Q: What does WC give for AuRhTa (I4mm, #107)?
A: The computed E_g is 0.00 eV.

Q: What does PBEsol+DMFT give for AlCrLa2O6 (P4/mmm, #123) (remark: not the ground state)?
A: The largest paramagnetic-state d-shell local moment at long times is 2.843 μ_B and the maximum instantaneous local moment of a d shell is 2.997 μ_B.

Q: What does AM05 give for CdCrRh2 (P4/mmm, #123)?
A: The E_form is -0.09 eV/atom.

Q: What does r2SCAN give for F6PdSn (R-3m, #166)?
A: The mean atomic volume is 13.0 Å³/atom.

Q: What does SCAN give for CoNiRe6 (P-6m2, #187) (remark: doubtful: it includes the strain energy of another functional's geometry)?
A: The E_form is 0.10 eV/atom.

Task: estimate the optB88-vdW result for Bi3LuMo4N12 (C2, #5) (remark: doubtful: it includes the strain energy of another functional's geometry).
Answer: E_form -0.45 eV/atom

Task: estimate the r2SCAN result for IPbSbSe2 (C2/m, #12).
Answer: electron effective mass 0.30 m_e

Task: estimate the MS2 result for Al2C2NbZr3 (P3m1, #156) (remark: doubtful: it includes the strain energy of another functional's geometry).
Answer: E_form -0.68 eV/atom

Task: estimate the HSE06 result for AlFe4GaN2 (P-6m2, #187).
Answer: computed E_g 0.00 eV

Q: What does r2SCAN give for Rh5Al3 (Cmmm) (+1% biaxial strain in the (010) plane)?
A: The longest Rh bond length in the first coordination shell is 3.219 Å and the relative change in the (010) interplanar spacing is -0.884 %.

Task: estimate the r2SCAN result for CdO2S2Sr2Zn (P3m1, #156).
Answer: C13 46.92 GPa, C33 91.85 GPa, C44 31.08 GPa, VRH Poisson's ratio 0.307, longitudinal acoustic velocity (polycrystalline average) 4.824 km s⁻¹ and v_t (polycrystal) 2.548 km s⁻¹

Q: What does r2SCAN give for B2La2N2PdRh (P-4m2, #115)?
A: The mean atomic volume is 14.2 Å³/atom.

Q: What does PBEsol give for CoNi8Pd4 (C2/m, #12)?
A: The mean atomic volume is 11.8 Å³/atom.

Q: What does PET-OMAD-S (machine-learned potential) give for zirconium silicon selenide (ZrSiSe) (P4/nmm, #129)?
A: The minimum optical phonon frequency ω_min at the Γ point (imaginary modes negative) is 109.1 cm⁻¹.

Task: estimate the LDA result for GaPdPtZn (P4mm, #99).
Answer: E_form -0.63 eV/atom

Task: estimate the PBEsol result for Zn8SeTe7 (Pmm2).
Answer: electron effective mass 0.09 m_e

Q: What does LDA give for AlAsCsH (P3m1, #156) (+1.6% biaxial strain in the (0001) plane)?
A: The electron effective mass is 0.17 m_e.

Q: What does r2SCAN+D3(BJ) give for As3SbSe6 (P2_1/m, #11)?
A: The electron effective mass is 0.24 m_e.

Task: estimate the PBE0-1/3 result for C2N2Te (Cmce, #64) (at 4.5 GPa).
Answer: computed E_g 5.12 eV

Task: estimate the SevenNet-0+D3(BJ) (machine-learned potential) result for CdO4Zn3 (R-3m, #166) (remark: without LO-TO splitting).
Answer: highest-frequency Γ mode without LO–TO splitting 486 cm⁻¹

Task: estimate the SevenNet-0+D3(BJ) (machine-learned potential) result for NaO2Ta (P6_3/mmc, #194).
Answer: mean atomic volume 10.8 Å³/atom

Q: What does MACE-MPA-0 (machine-learned potential) give for Al2B2Co3 (Cmmm, #65)?
A: The E_form is -0.39 eV/atom.

Q: What does MACE-MPA-0 (machine-learned potential) give for FePd3 (I4/mmm, #139)?
A: The Hill shear modulus is 65.76 GPa, the Hill Young's modulus E_H is 174.8 GPa, the C11 is 215.5 GPa, the C12 is 152.7 GPa, the C13 is 143.3 GPa and the C33 is 220.1 GPa.

Q: What does LDA give for In2Lu6N (Fm-3m, #225)?
A: The D(E) averaged from about 0.2 eV below to about 0.2 eV above E_F is 0.830 states/eV per atom.

Q: What does SOGGA give for Li2MnZrSe4 (P2/m) (spins alternating (001) planes) (remark: doubtful: it includes the strain energy of another functional's geometry)?
A: The energy difference ΔE with respect to the ferromagnetically initialised state is -1.72 meV per Mn atom.

Q: What does PBEsol give for cobalt phosphosulfide (CoPS) (Pmn2_1, #31)?
A: The median optical transition energy is 2.997 eV and the ΔE (vs. Pca21 phase) is 15.23 meV per atom.

Task: estimate the rev-vdW-DF2 result for In2CuGeO5 (P3m1) (remark: doubtful: the cells may be in different spin or electronic states, so their differences needn't come from the stated change).
Answer: D(E) averaged from about 0.2 eV below to about 0.2 eV above E_F 0.425 states/eV per atom

Q: What does rev-vdW-DF2 give for AlGaS2 (P-6m2, #187)?
A: The E_form is -0.88 eV/atom.

Task: estimate the SevenNet-0 (machine-learned potential) result for Au5Co4 (I4/mmm, #139).
Answer: Hill shear modulus 25.06 GPa, Hill Young's modulus E_H 69.96 GPa, C11 154.0 GPa, C12 120.8 GPa, C13 103.9 GPa and C33 105.3 GPa

Q: What does CHGNet 0.3.0 (machine-learned potential) give for CoMn (P3m1, #156) (+2.4% biaxial strain in the (10-10) plane, other dimensions held)?
A: The elastic strain energy is 10.45 meV per atom and the mean in-plane stress (negative in compression) is 5.910 GPa.

Q: What does HSE12s give for In2AsSb (P1) (remark: doubtful: it includes the strain energy of another functional's geometry)?
A: The configurational energy (Pmc21 ordering taken as zero) is 8.756 meV per atom.

Q: What does SevenNet-0 (machine-learned potential) give for B2GaO6Y (R-3, #148)?
A: The bulk modulus K is 148 GPa.